First-principles data

According to G0W0@r²SCAN, Mg2PdO4 [P4122, #91] has a least direct gap by G0W0 from r2SCAN of 3.53 eV and an excess of the least direct gap over the band gap by G0W0 from r2SCAN of 0.04 eV.